First-principles data

amorphous Si2N2O with 1.7 NH2, 3.4 OH and 3.4 NH per nm², reaction O-H* + PCl3 → O-PCl2* + HCl, 1.18 nm² cell by r2SCAN+rVV10 (remark: not checked against measurements; its edge-sharing tetrahedra may be unusually reactive; one patch of a glass that a learned potential made; the adsorbed by-product has given its proton to another atom; the slab has a lower form) => reaction energy from the separated reactants to the adsorbed products -1.30 eV, product desorption energy 0.93 eV